{"formula": "(NH₄)₄(CO₃)(HCO₃)₂·H₂O", "sg": "Fmm2, #42", "xc": "r²SCAN+rVV10 shifted to the HSE06 gap", "refractive index at long wavelengths": 1.52, "electronic permittivity": 2.32, "refractive index at 589 nm": 1.53, "birefringence at long wavelengths": 0.125, "birefringence at 589 nm": 0.131, "Abbe number": 74}
{"formula": "Sr3SnSe4", "sg": "Pmm2", "xc": "r²SCAN+rVV10 shifted to the HSE06 gap", "refractive index at long wavelengths": 2.75, "electronic permittivity": 7.59, "refractive index at 589 nm": 3.05, "birefringence at long wavelengths": 0.372, "birefringence at 589 nm": 0.467, "onset of direct absorption at 1 per μm [eV]": 1.11}
{"formula": "Cl₈Li₂Mg₃", "sg": "C2/m, #12", "xc": "r²SCAN shifted to the HSE06 gap", "refractive index at long wavelengths": 1.69, "electronic permittivity": 2.85, "refractive index at 589 nm": 1.71, "birefringence at long wavelengths": 0.008, "birefringence at 589 nm": 0.009, "Abbe number": 51}
{"formula": "Cl₄FeNaRb", "sg": "P2₁, #4", "xc": "r²SCAN+U+rVV10 shifted to the HSE06 gap", "refractive index at long wavelengths": 1.65, "electronic permittivity": 2.73, "refractive index at 589 nm": 1.68, "birefringence at long wavelengths": 0.009, "birefringence at 589 nm": 0.010, "Abbe number": 38}
{"formula": "O₉V₅", "sg": "P1, #1", "xc": "r²SCAN+U shifted to the HSE06 gap", "refractive index at long wavelengths": 2.92, "electronic permittivity": 8.54, "refractive index at 589 nm": 3.34, "birefringence at long wavelengths": 0.412, "birefringence at 589 nm": 1.016, "onset of direct absorption at 1 per μm [eV]": 1.46}
{"formula": "CsSm2CuSe4", "sg": "Cmcm", "xc": "r²SCAN+rVV10 shifted to the HSE06 gap", "refractive index at long wavelengths": 2.53, "electronic permittivity": 6.41, "refractive index at 589 nm": 2.75, "birefringence at long wavelengths": 0.128, "birefringence at 589 nm": 0.215, "onset of direct absorption at 1 per μm [eV]": 2.08}
{"formula": "C₁₆H₁₂CdO₅", "sg": "P2/c, #13", "xc": "r²SCAN+rVV10 shifted to the HSE06 gap", "refractive index at long wavelengths": 1.97, "electronic permittivity": 3.89, "refractive index at 589 nm": 2.20, "birefringence at long wavelengths": 0.665, "birefringence at 589 nm": 1.031, "onset of direct absorption at 1 per μm [eV]": 2.67}
{"formula": "CoF₉Mg₂Tl₃", "sg": "P3̄m1, #164", "xc": "r²SCAN+U shifted to the HSE06 gap", "refractive index at long wavelengths": 1.76, "electronic permittivity": 3.11, "refractive index at 589 nm": 1.79, "birefringence at long wavelengths": 0.000, "birefringence at 589 nm": 0.000, "Abbe number": 39}
{"formula": "Al₃BC₃", "sg": "P6₃/mmc, #194", "xc": "r²SCAN shifted to the HSE06 gap", "refractive index at long wavelengths": 2.43, "electronic permittivity": 5.91, "refractive index at 589 nm": 2.53, "birefringence at long wavelengths": 0.481, "birefringence at 589 nm": 0.569, "Abbe number": 19}
{"formula": "CoMoO₆Po", "sg": "P2₁2₁2, #18", "xc": "r²SCAN+U+rVV10 shifted to the HSE06 gap", "refractive index at long wavelengths": 2.28, "electronic permittivity": 5.19, "refractive index at 589 nm": 2.38, "birefringence at long wavelengths": 0.120, "birefringence at 589 nm": 0.141, "Abbe number": 17}
{"formula": "CuO₆PtTe", "sg": "C2/c, #15", "xc": "r²SCAN shifted to the HSE06 gap", "refractive index at long wavelengths": 2.32, "electronic permittivity": 5.39, "refractive index at 589 nm": 2.46, "birefringence at long wavelengths": 0.189, "birefringence at 589 nm": 0.217, "onset of direct absorption at 1 per μm [eV]": 2.66}
{"formula": "Gd₃O₆Sc", "sg": "Cmc2₁, #36", "xc": "r²SCAN shifted to the HSE06 gap", "refractive index at long wavelengths": 2.01, "electronic permittivity": 4.03, "refractive index at 589 nm": 2.04, "birefringence at long wavelengths": 0.039, "birefringence at 589 nm": 0.042, "Abbe number": 40}
{"formula": "Ac₂LaRb₃Te₆", "sg": "C2/m, #12", "xc": "r²SCAN+rVV10 shifted to the HSE06 gap", "refractive index at long wavelengths": 2.35, "electronic permittivity": 5.51, "refractive index at 589 nm": 2.57, "birefringence at long wavelengths": 0.123, "birefringence at 589 nm": 0.195, "onset of direct absorption at 1 per μm [eV]": 2.86}
{"formula": "C7H20Cl3CoN4O5", "sg": "Pc", "xc": "r²SCAN+rVV10 shifted to the HSE06 gap", "refractive index at long wavelengths": 1.66, "electronic permittivity": 2.75, "refractive index at 589 nm": 1.68, "birefringence at long wavelengths": 0.019, "birefringence at 589 nm": 0.021, "Abbe number": 51}
{"formula": "Co₂MnO₆", "sg": "P1̄, #2", "xc": "r²SCAN+U+rVV10 shifted to the HSE06 gap", "refractive index at long wavelengths": 2.75, "electronic permittivity": 7.56, "refractive index at 589 nm": 3.07, "birefringence at long wavelengths": 0.664, "birefringence at 589 nm": 0.852, "onset of direct absorption at 1 per μm [eV]": 2.67}
{"formula": "Tl2Y2PaS6", "sg": "C2/m", "xc": "r²SCAN+rVV10 shifted to the HSE06 gap", "refractive index at long wavelengths": 2.34, "electronic permittivity": 5.45, "refractive index at 589 nm": 2.72, "birefringence at long wavelengths": 0.061, "birefringence at 589 nm": 0.391, "onset of direct absorption at 1 per μm [eV]": 2.09}
{"formula": "Al₂TiO₅ (dialuminium titanium pentaoxide)", "sg": "Cmc2₁, #36", "xc": "r²SCAN shifted to the HSE06 gap", "refractive index at long wavelengths": 1.91, "electronic permittivity": 3.64, "refractive index at 589 nm": 1.95, "birefringence at long wavelengths": 0.064, "birefringence at 589 nm": 0.072, "Abbe number": 34, "lab value": "Al2TiO5 (orthorhombic, Cmcm): refractive index = 2.04 (at 589 nm, greatest principal value)"}
{"formula": "RbH2ICl8", "sg": "P-1", "xc": "r²SCAN+rVV10 shifted to the HSE06 gap", "refractive index at long wavelengths": 2.01, "electronic permittivity": 4.05, "refractive index at 589 nm": 2.18, "birefringence at long wavelengths": 0.053, "birefringence at 589 nm": 0.061, "Abbe number": 6.9}
{"formula": "Cl₄RbY", "sg": "C2/c, #15", "xc": "r²SCAN+rVV10 shifted to the HSE06 gap", "refractive index at long wavelengths": 1.66, "electronic permittivity": 2.76, "refractive index at 589 nm": 1.69, "birefringence at long wavelengths": 0.038, "birefringence at 589 nm": 0.042, "Abbe number": 42}
{"formula": "Cs4CdZnPb2", "sg": "C2/m", "xc": "r²SCAN shifted to the HSE06 gap + SOC", "refractive index at long wavelengths": 3.37, "electronic permittivity": 11.4, "refractive index at 589 nm": 2.60, "birefringence at long wavelengths": 0.830, "birefringence at 589 nm": 0.467, "onset of direct absorption at 1 per μm [eV]": 0.87}
{"formula": "Ba₃Bi₂", "sg": "P3̄m1, #164", "xc": "r²SCAN+rVV10 shifted to the HSE06 gap", "refractive index at long wavelengths": 3.22, "electronic permittivity": 10.3, "refractive index at 589 nm": 3.58, "birefringence at long wavelengths": 0.069, "birefringence at 589 nm": 0.469, "onset of direct absorption at 1 per μm [eV]": 0.89}
{"formula": "CsO₂PS", "sg": "P1̄, #2", "xc": "r²SCAN+rVV10 shifted to the HSE06 gap", "refractive index at long wavelengths": 1.73, "electronic permittivity": 2.98, "refractive index at 589 nm": 1.75, "birefringence at long wavelengths": 0.071, "birefringence at 589 nm": 0.078, "Abbe number": 40}
{"formula": "Be₂F₈GaK", "sg": "C2/m, #12", "xc": "r²SCAN shifted to the HSE06 gap", "refractive index at long wavelengths": 1.36, "electronic permittivity": 1.84, "refractive index at 589 nm": 1.36, "birefringence at long wavelengths": 0.007, "birefringence at 589 nm": 0.007, "Abbe number": 120}
{"formula": "DyAgSe2", "sg": "I41md", "xc": "r²SCAN shifted to the HSE06 gap", "refractive index at long wavelengths": 2.75, "electronic permittivity": 7.55, "refractive index at 589 nm": 3.04, "birefringence at long wavelengths": 0.116, "birefringence at 589 nm": 0.158, "onset of direct absorption at 1 per μm [eV]": 2.59}